DFT results

| Compound | Symmetry | Functional | Remark | Energy relative to the composition-weighted average of NiTa2O6 and NiTa2S6 in their P42/mnm forms [meV atom⁻¹] |
|---|---|---|---|---|
| monoclinic Ta2NiS2O4 | Cm | GGA-PBEsol | doubtful: the cell and its end members may not have kept one structure | 131.3 |